At the r²SCAN+rVV10 level, C₇H₁₄ClNS₂Sn (#2) shows a computed least direct gap of 3.73 eV and a computed band gap with spin-orbit coupling of 3.73 eV.
According to r²SCAN+rVV10, Ge1 K1 Te3 V1 (#11) has a hole mass (along b) of 0.39 m_e, a hole mass (at 4° from c) of 1.2 m_e and a hole mass (at 4° from the normal to the bc plane) of 4.9 m_e.
According to DFT-r2SCAN, HfTi4Cu (P4/mmm) has a volume of 17.1 Å³/atom.
At the DFT-r2SCAN level, Bi25 O38 (#1) shows a mean Bader charge (Bi) of 1.87 e and a mean Bader charge (O) of -1.23 e.
According to DFT-HSE06, Ba1 Cr1 O6 Os1 (#149) has a computed band gap of 1.02 eV.
According to DFT-HSE06, CuZn(OH)3Cl (P21/m) has a computed least direct gap of 4.08 eV.
At the DFT-r2SCAN level, Cr1 Si3 Ta4 (#140) shows a states at Fermi level with spin-orbit coupling of 0.41 per eV per atom and a cohesive energy with spin-orbit coupling of 6.50 eV/atom.
According to DFT-r2SCAN, TbNiIn2 (Cmcm) has an absorption of a small sphere in water (400 to 700 nm) of 15 μm²/μm³ and an absorption of a small sphere in water (700 to 1350 nm) of 5.3 μm²/μm³.